| compound | system | functional | remark | electronic energy of reaction [eV] | free energy of reaction, ΔGr, at 200 °C and a partial pressure of 1 bar for each gas [eV] | free energy of reaction, ΔGr, at 300 °C and a partial pressure of 1 bar for each gas [eV] | free energy of reaction, ΔGr, at 400 °C and a partial pressure of 1 bar for each gas [eV] |
|---|---|---|---|---|---|---|---|
| reaction Mo((CH3)3CN)2(N(CH3)2)2(g) + NH3(g) → MoN(s) + 2 CH3C(CH2)CH3(g) + 4 HCN(g) + 13/2 H2(g) | - | r²SCAN+rVV10//rev-vdW-DF2 | this method missed its lab check, putting depositions too far uphill | 9.57 | 0.82 | -0.63 | -2.10 |
| reaction Ni(CH2CHCH2)Cp(g) + 2 chd(g) → Ni(s) + 10/3 C6H6(g) + 3 H2(g) | chd: 1,3-cyclohexadiene | RPBE//rev-vdW-DF2 | this method missed its lab check, putting depositions too far uphill | -1.82 | -4.10 | -4.46 | -4.83 |
| reaction Cu(hfac)2(g) + 8 HCHO(g) → Cu(s) + 3 C2H2(g) + 12 CO(g) + 12 HF(g) | hfac: hexafluoroacetylacetonate | RPBE//rev-vdW-DF2 | this method missed its lab check, putting depositions too far uphill | 3.63 | -10.59 | -13.33 | -16.08 |
| W deposition via WBr5(g) + 5/3 Al(CH3)3(g) → W(s) + 5/3 AlBr3(g) + 5/2 C2H6(g) | - | r²SCAN+rVV10//rev-vdW-DF2 | this method missed its lab check, putting depositions too far uphill | -5.84 | -6.08 | -6.16 | -6.23 |
| reaction Sc(acac)3(g) + SiCl4(g) → ScSi(s) + 9/2 C2H2(g) + 6 CO(g) + 4 H2(g) + 4 HCl(g) | acac: acetylacetonate | RPBE//rev-vdW-DF2 | this method missed its lab check, putting depositions too far uphill | 24.81 | 11.02 | 8.58 | 6.14 |
| rhodium deposition via RhH(PF3)4(g) + 1/2 O3(g) → Rh(s) + 4 PF3(g) + 1/2 O2(g) + 1/2 H2O(g) | - | rev-vdW-DF2 | this method missed its lab check, putting depositions too far uphill | 0.02 | -2.76 | -3.30 | -3.82 |
| reaction Ir(MeCp)(chd)(g) + 9/2 CH3OH(g) → Ir(s) + 6 C2H4(g) + 9/2 HCHO(g) | chd: 1,3-cyclohexadiene | r²SCAN+rVV10//rev-vdW-DF2 | this method missed its lab check, putting depositions too far uphill | 6.49 | 1.78 | 0.95 | 0.13 |
| reaction Ru(hfac)2(CO)2(g) + SiH4(g) → Ru(s) + SiH3OC(CF3)(CHC(CF3)(O))(g) + Hhfac(g) + 2 CO(g) | Hhfac: hexafluoroacetylacetone (enol), hfac: hexafluoroacetylacetonate | rev-vdW-DF2 | this method missed its lab check, putting depositions too far uphill | 1.68 | -0.19 | -0.57 | -0.95 |
| reaction 2 Ni(dmap)2(g) + 13 Al(CH3)2Cl(g) → Ni2Al3(s) + 7/2 Al(dmap)(CH3)2(g) + 1/2 Al(dmap)Cl2(g) + 6 Al(CH3)Cl2(g) + 13/2 C2H2(g) + 13 H2(g) | dmap: 1-dimethylamino-2-propoxide | optB88-vdW//rev-vdW-DF2 | this method missed its lab check, putting depositions too far uphill | 10.44 | 0.82 | -0.67 | -2.21 |
| Ti(CH3CH(CH3)O)4 + 4 SiH2I2 → TiSi2 + 2 SiI4 + 4 CH3C(CH3)O + 6 H2, with TiSi2 as the solid and all other species gaseous | - | RPBE//rev-vdW-DF2 | this method missed its lab check, putting depositions too far uphill | 4.65 | -0.51 | -1.42 | -2.33 |
| reaction Mo(PF3)6(g) + 2/3 O3(g) → Mo(s) + 2 POF3(g) + 4 PF3(g) | - | rev-vdW-DF2 | this method missed its lab check, putting depositions too far uphill | -3.36 | -7.02 | -7.72 | -8.40 |
| overall reaction ZrF4(g) + (4/3) Si3H8(g) = ZrSi2(s) + 2 SiF2(g) + (16/3) H2(g) | - | rev-vdW-DF2 | this method missed its lab check, putting depositions too far uphill | 1.55 | -1.30 | -1.83 | -2.37 |
| the reaction 4/15 Ti5Si3(s) + TiF4(g) → 1/5 Ti5Si4(s) + 4/3 TiF3(s) | - | RPBE//rev-vdW-DF2 | this method missed its lab check, putting depositions too far uphill | -0.63 | 0.33 | 0.52 | 0.71 |
| reaction Co(tmeda)Cl2(g) + HCHO(g) → Co(s) + CH3N(CH3)CHCHN(CH3)CH3(g) + CO(g) + H2(g) + 2 HCl(g) | tmeda: tetramethylethylenediamine | RPBE//rev-vdW-DF2 | this method missed its lab check, putting depositions too far uphill | 1.73 | -0.71 | -1.12 | -1.53 |
| the reaction Hf(CH3)2Cp2(g) + SiH3CH3(g) → HfSi(s) + 2 CpH(g) + 1/2 C2H4(g) + 2 CH4(g) | - | rev-vdW-DF2 | this method missed its lab check, putting depositions too far uphill | 0.16 | -1.29 | -1.62 | -1.93 |
| reaction 5 Al(CH3CH(CH2)CH3)3(g) + Ti(N(CH3)2)2Cl2(g) → Al3Ti(s) + 2 AlCl(g) + 15 CH3C(CH2)CH3(g) + 2 CH3NCH2(g) + 17/2 H2(g) | - | rev-vdW-DF2 | this method missed its lab check, putting depositions too far uphill | 15.72 | -1.82 | -4.92 | -8.04 |